Cu3PS2Se2 in Pmn21, I substituting for Se (site 1 of 2), 1 in 8; r²SCAN+D4; net spin moment of the cell 1 μB; largest spin moment on one atom 0.191 μB